Computed values

Within HSE06, B on Si's site with added H near the interface of HfO2 on Si(001) (8.6 Å into the Si from interface 1, the upper (001) face of Si against HfO2) (remark: one site in one model; not checked against measurements) is found to have a binding energy E_b referenced to an isolated H atom, positive for a bound state, with the defect charge unchanged at -1 of 1.02 eV, a dissociation energy to release a free H atom with the Fermi level at the VBM of Si (positive if bound) of 2.34 eV, a H binding energy with respect to the isolated atom, Fermi energy at the centre of the Si band gap (positive if binding is favourable) of 1.78 eV and an energy gained on binding a free hydrogen atom when the Fermi level lies at the conduction band minimum of silicon of 1.21 eV.

a V_O–H complex near the m-HfO2(001)/a-SiO2 interface (0.5 Å from interface 2 in m-HfO2) was studied in HSE06 (remark: one site in one model; includes a wider rearrangement of the stack; not checked against measurements), where its binding energy E_b referenced to an isolated H atom, positive for a bound state, with the defect charge unchanged at +1 equals 3.42 eV and its binding energy (positive if bound) relative to a free H atom (Fermi level at mid-gap of monoclinic HfO2) equals 3.06 eV.

Within HSE06, C on Si's site with added H near the interface of pseudomorphic Si0.75Ge0.25 on Si(001) (3.4 Å deep in Si, measured from interface 1) (remark: one site in one model; not checked against measurements) is found to have a binding energy E_b referenced to an isolated H atom, positive for a bound state, with the defect charge unchanged at 0 of 1.65 eV, a binding energy of H in the p-type limit (E_F at the Si0.75Ge0.25 VBM, free-atom reference, positive if bound) of 1.65 eV, a binding energy with respect to free atomic hydrogen for a mid-gap Fermi level in Si0.75Ge0.25 (positive means favourable) of 1.65 eV and a binding energy relative to an isolated H atom with the Fermi level at the conduction band minimum of Si0.75Ge0.25 (positive = bound) of 1.76 eV.

a Si vacancy with added H near the interface of Si3N4 on Si(001) (3.8 Å into the Si from interface 1) was studied in HISS (remark: one site in one model; the defect moves or rebonds away from this site; includes a wider rearrangement of the stack; not checked against measurements), where its binding energy E_b referenced to an isolated H atom, positive for a bound state, with the defect charge unchanged at -2 equals 2.22 eV.

V_N + H near the Al2O3/GaN(0001) interface (in the GaN, 0.9 Å away from interface 2 with Al2O3, nitrogen face (000-1)) was studied in HISS (remark: one site in one model; includes a wider rearrangement of the stack; the passivant doesn't stay bonded at the defect; an unsure charge correction; not checked against measurements), where its binding energy with respect to free atomic hydrogen for a mid-gap Fermi level in GaN (positive means favourable) equals 2.15 eV.

Within HSE06, an N dangling bond (backed by two Si) with added H near the interface of Si3N4 on the polar faces of Al0.25Ga0.75N (a-Si3N4/Al0.25Ga0.75N(000-1) N-face, interface 2, 4.6 Å into the a-Si3N4) (remark: one site in one model; the defect moves or rebonds away from this site; a lower structure may be missing; not checked against measurements) is found to have a binding energy of H in the p-type limit (E_F at the Al0.25Ga0.75N VBM, free-atom reference, positive if bound) of 3.64 eV.

Within HSE06+D3(BJ), a near-interface V_O–H complex for a-Al2O3 on SnO(001) (2.7 Å from interface 1 on the SnO side) (remark: one site in one model; not checked against measurements) is found to have a binding energy E_b referenced to an isolated H atom, positive for a bound state, with the defect charge unchanged at 0 of 1.99 eV.

a Ge dangling bond (backed by three Ge) with added H near the interface of GeO2 on Ge(001) (1.5 Å into the Ge from interface 2) was studied in r2SCAN (remark: one site in one model; a lower structure may be missing; not checked against measurements), where its binding energy E_b referenced to an isolated H atom, positive for a bound state, with the defect charge unchanged at 0 equals 3.10 eV, its dissociation energy to release a free H atom with the Fermi level at the VBM of Ge (positive if bound) equals 2.93 eV, its H binding energy with respect to the isolated atom, Fermi energy at the centre of the Ge band gap (positive if binding is favourable) equals 2.80 eV and its energy gained on binding a free hydrogen atom when the Fermi level lies at the conduction band minimum of germanium equals 2.67 eV.

Within HSE06, C on O's site with added H near the interface of amorphous Al2O3 on amorphous InGa3Zn2O8 (5.9 Å into the amorphous InGa3Zn2O8 from interface 1) (remark: one site in one model; includes a wider rearrangement of the stack; an unsure charge correction; the passivant doesn't stay bonded at the defect; its depth differs with its charge; not checked against measurements) is found to have a binding energy of H relative to a free H atom (positive if bound), Fermi level at the VBM of amorphous InGa3Zn2O8 of 5.22 eV, an energy gain on capture of a free H atom (positive if bound), Fermi level at the centre of the a-InGa3Zn2O8 gap of 3.79 eV and an E_bind of H (isolated-atom reference, positive = stable against loss of the atom), E_F at the amorphous InGa3Zn2O8 CBM of 2.36 eV.

Within HISS, Zn_In + H near the interface of amorphous HfO2 on amorphous In2O3 (in the amorphous In2O3, 3.1 Å away from interface 1) (remark: one site in one model; includes a wider rearrangement of the stack; its depth differs with its charge; not checked against measurements) is found to have a binding energy E_b referenced to an isolated H atom, positive for a bound state, with the defect charge unchanged at 0 of 5.85 eV.

Within HSE06, a Ga vacancy with added H near the interface of SiO2 on the polar faces of GaN (in the GaN, 3.3 Å away from interface 1 with SiO2, gallium face (0001)) (remark: one site in one model; the defect moves or rebonds away from this site; an unsure charge correction; not checked against measurements) is found to have a binding energy E_b referenced to an isolated H atom, positive for a bound state, with the defect charge unchanged at +4 of 4.42 eV and a binding energy of H in the p-type limit (E_F at the GaN VBM, free-atom reference, positive if bound) of 4.21 eV.

Within r2SCAN, a near-interface V_Ga-H defect in an Al2SiO5/GaN(0001) stack (in the GaN, 3.5 Å away from interface 1 with Al2SiO5, gallium face (0001)) (remark: one site in one model; not checked against measurements) is found to have a binding energy E_b referenced to an isolated H atom, positive for a bound state, with the defect charge unchanged at 0 of 4.77 eV, a binding energy E_b referenced to an isolated H atom, positive for a bound state, with the defect charge unchanged at -1 of 4.95 eV, a binding energy E_b referenced to an isolated H atom, positive for a bound state, with the defect charge unchanged at -2 of 4.96 eV and a binding energy relative to an isolated H atom with the Fermi level at the conduction band minimum of GaN (positive = bound) of 4.52 eV.

Within HSE06, a Zn vacancy with added H near the interface of amorphous Al2O3 on ZnO(11-20) (2.3 Å from interface 1 on the ZnO side) (remark: one site in one model; the defect moves or rebonds away from this site; not checked against measurements) is found to have a binding energy E_b referenced to an isolated H atom, positive for a bound state, with the defect charge unchanged at +2 of 4.70 eV and a binding energy of H in the p-type limit (E_F at the ZnO VBM, free-atom reference, positive if bound) of 4.70 eV.

Within HISS, V_O with added H near the a-HfO2/a-Al2O3 interface (in the amorphous HfO2, 0.9 Å away from interface 1) (remark: one site in one model; not checked against measurements) is found to have a binding energy E_b referenced to an isolated H atom, positive for a bound state, with the defect charge unchanged at 0 of 2.27 eV.

B_C + H near the SiO2/4H-SiC interface on the (11-20) face (Δz = 2.2 Å into 4H-SiC from interface 1) was studied in HSE06 (remark: one site in one model; includes a wider rearrangement of the stack; the passivant doesn't stay bonded at the defect; its depth differs with its charge; not checked against measurements), where its binding energy E_b referenced to an isolated H atom, positive for a bound state, with the defect charge unchanged at +3 equals 2.55 eV, its binding energy E_b referenced to an isolated H atom, positive for a bound state, with the defect charge unchanged at +2 equals 2.51 eV and its hydrogen binding energy referenced to the isolated atom (ε_F = E_VBM of 4H-SiC, positive if favorable) equals 2.51 eV.

Within HSE06, an O vacancy with added H near the interface of amorphous Hf0.5Zr0.5O2 on amorphous SiO2 (0.3 Å into the amorphous Hf0.5Zr0.5O2 from interface 1) (remark: one site in one model; not checked against measurements) is found to have a binding energy E_b referenced to an isolated H atom, positive for a bound state, with the defect charge unchanged at +1 of 4.04 eV and a binding energy E_b referenced to an isolated H atom, positive for a bound state, with the defect charge unchanged at 0 of 1.88 eV.